formula; space group; case; theory; remark; result
gallium antimonide (GaSb); F-43m, no. 216; under a constant hydrostatic tension of 2 GPa, in tension along [111], other stresses relaxed, stress and strain counted from the hydrostatic state; RPBE; -; "tensile stress (true) at 1% extension 0.69 GPa; tensile stress (true) at 2.5% extension 1.64 GPa; tensile stress (true) at 5% extension 2.98 GPa; tensile stress (true) at 7.5% extension 4.04 GPa; tensile stress (true) at 10% extension 4.71 GPa; tensile stress (true) at 11.9% extension 4.88 GPa"
titanium mononitride (TiN); Fm-3m, no. 225; ordered alloy with P on 1 of 8 N sites, neutral Ti8N7P cell of symmetry Fm-3m, in tension along [100], other stresses relaxed; RPBE; -; "tensile stress (true) at 13.7% extension 25.3 GPa; tensile stress (true) at 15% extension 25.3 GPa; tensile stress (true) at 17.5% extension 25.0 GPa; tensile stress (true) at 20% extension 24.4 GPa"
Pd2Si; P-62m; Fe2P-type structure, in tension along [10-10], other stresses relaxed; r2SCAN; past the first instability in r2SCAN; "tensile stress (true) at 50% extension 15.2 GPa; tensile stress (true) at 52.5% extension 15.0 GPa; tensile stress (true) at 55% extension 14.8 GPa"
zirconium mononitride (ZrN); Fm-3m, no. 225; in tension along [210], other stresses relaxed; PBEsol; -; "tensile stress (true) at 15% extension 33.8 GPa; tensile stress (true) at 16.2% extension 33.9 GPa; tensile stress (true) at 17.5% extension 33.8 GPa; tensile stress (true) at 20% extension 32.7 GPa"